Calculated properties

1. triclinic silver ditungstate (space group #2), neutral vacant O site, 2i site at (0.34, 0.23, 0.51), O-rich conditions: r²SCAN E_f 3.99 eV
2. orthorhombic Ba4Cu6La2O13 (space group #69), neutral vacant Cu site, Wyckoff position 16m (0, 0.25, 0.32), Cu-rich conditions: r²SCAN E_f 1.81 eV